| Compound | Symmetry | System | Method | Remark | Result | experimental value |
|---|---|---|---|---|---|---|
| TiZnAl | #194 | -2% axial strain in the [1-100] direction | LDA | - | strain energy 4.288 meV per atom; σ_uniaxial (tensile > 0) -4.612 GPa | - |
| Cs2SiS3 | #12 | +1% axial strain in the [100] direction | EV93 | doubtful | harmonic mean of the directional hole effective masses 2.854 mₑ | - |
| Sr2PdH4 | #139 | - | SOGGA11 | - | lowest q = 0 optical phonon frequency ν_opt (minus sign if imaginary) 87.60 cm⁻¹ | - |
| WNb3Se8 | P-6m2 | - | HSE06+D3(BJ) | - | computed bandgap 0.00 eV | - |
| Nb3Mo2Cu2 | #160 | 3 GPa | PET-OMAD-S (machine-learned potential) | - | volume 15.3 Å³ per atom | - |
| MgV2O5 | #63 | [001] axis strained by +2.4%, remaining dimensions unchanged | PBEsol | - | magnetic moment per atom 0.25 μB per atom | - |
| PdSi2 | #58 | - | HSE06 | doubtful: it includes the strain energy of another functional's geometry | relative energy E_rel (reference: C2/m structure) -53.54 meV per atom | - |
| C10H8N2 | #14 | 1.5 GPa | HSE06+D3 | - | computed lowest direct bandgap 4.035 eV | - |
| Zn2LaBiO6 | #148 | +5.4% shear deformation between [11-20] and [1-100] | GW (G₀W₀@r2SCAN) | - | computed bandgap 3.62 eV | - |
| Pb2CoO2Cl2 | #139 | - | optB88-vdW | - | electronic density of states near the Fermi level (within about 0.2 eV) 0.572 states/eV per atom; spin polarization near the Fermi level -83.62 %; largest on-site spin moment 2.073 Bohr magnetons | - |
| Cu2CrGeSe4 | Pmn21 | - | MACE-MPA-0 (machine-learned potential) | - | G_VRH 11.07 GPa; Young's modulus (Voigt–Reuss–Hill average) 31.15 GPa; VRH Poisson's ratio 0.407; polycrystalline longitudinal elastic wave velocity v_l 3.698 km/s; transverse acoustic velocity v_T in polycrystalline form 1.467 km/s; elastic Debye temperature θ_D 174.3 K | - |
| In2GaAlP4 | R3m | +1.6% biaxial strain in the (0001) plane | LAK | - | harmonic mean of the directional hole effective masses 0.291 mₑ | - |
| PbS | #139 | - | rev-vdW-DF2 | - | density 6.939 g/cc; ⟨d_NN⟩ 2.693 Å; lattice parameter a 4.203 Å; cell parameter along the c axis 12.96 Å; avg. NN distance at the Pb site (3 neighbors) 2.881 Å | PbS (cubic, Fm-3m): density = 7.5 g/cm³ |
| Mg3LiCu2 | #123 | keeping the Mg3LiAg2 lattice | r2SCAN+D3(BJ) | - | electronic density of states near the Fermi level (within about 0.2 eV) 0.338 states/eV per atom | - |
| MoRu2Zn | #225 | - | SCAN | - | electronic density of states near the Fermi level (within about 0.2 eV) 0.175 states/eV per atom; mean carrier speed at the Fermi energy 4.698 10⁵ m/s | - |
| Cr5AlSi4 | #123 | - | r2SCAN | doubtful | spin polarization near the Fermi level -69.48 % | - |